Within r²SCAN molecular dynamics, one impact of a neutral 15 eV He atom on bare W(100) (incident along the normal, on a line that passes 1.08 Å from W at the top and 1.44 Å from W 1.5 Å below the top, slab at 0 K, depths below the host's highest atom, negative above it) (remark: one trajectory, not a mean) is found to have a ΔE_pot at 16.4 fs of 5.35 eV, a ΔE_pot at 19.9 fs of 9.02 eV, a ΔE_pot at 28.6 fs of 11.77 eV, a ΔE_pot at 32.7 fs of 4.04 eV, a ΔE_pot at 41.2 fs of 0.61 eV and a ΔE_pot at 46.5 fs of 0.70 eV.
The recoil ejection of SiF from the surface of (2×1)-reconstructed Si(100) surface with one H per dimer atom, of which 6.8 per nm² are then replaced with F (COM kick to SiF along the outward normal, E_recoil = 8.461 eV, 3 Si-Si bonds to slab, group's Si at depth 1.51 Å from topmost atom, A_cell = 1.18 nm², T = 0 K, one run) was studied in r²SCAN molecular dynamics, where its ΔE_pot at 103.52 fs equals 6.53 eV and its ΔE_pot at 129.67 fs equals 6.71 eV.
Within r²SCAN molecular dynamics, one impact of a neutral 15 eV Ar atom on fluorinated m-HfO2(-111) (18.3 F/nm²) (incident along the normal, aimed at a point 0.1 Å from the highest atom, which is F, on a line that passes 0.08 Å from F 1.8 Å above the top and 0.69 Å from Hf at the top, slab at 0 K, depths below the host's highest atom, negative above it) (remark: the total energy wasn't well conserved; one trajectory, not a mean) is found to have a ΔE_pot at 108.1 fs of 8.19 eV and a ΔE_pot at 150.1 fs of 8.44 eV.
Within r²SCAN molecular dynamics, one impact of a neutral 6.8 eV Xe atom on pristine Pt(111) (impact at 45° to the surface normal on a slab at 0 K, incoming line at perpendicular distances of 0.70 and 1.57 Å from two uppermost Pt atoms, depth positive below the highest host atom and negative above) (remark: one trajectory, not a mean) is found to have a ΔE_pot at 129.4 fs of 3.39 eV, a ΔE_pot at 141.4 fs of 2.79 eV, a ΔE_pot at 201 fs of 1.98 eV, a ΔE_pot at 230.1 fs of 2.21 eV, a ΔE_pot at 259.1 fs of 2.17 eV and a ΔE_pot at 317.6 fs of 1.72 eV.